DFT results

amorphous SiO₂ surface at a coverage of 4.1 OH per nm², C atom (in C7H8OSi; bonded to 3 H and O) of the adsorbed product of the step O-H* + O-SiPh(OMe)2* → (O)2SiPh(OMe)* + MeOH (earlier: SiPh(OMe)3 binds at O-H and loses OMe as MeOH), θ = 0.69 nm⁻² / HSE06 ΔSCF on r2SCAN+rVV10 geometries (remark: not checked against measurements; one small patch, and a learned potential made the glass; the surface is metastable, as it has a lower form; the product may have lower forms) / ΔBE(C 1s) referenced to C with 3 H neighbors and one O neighbor in gaseous SiPh(OMe)3 0.19 eV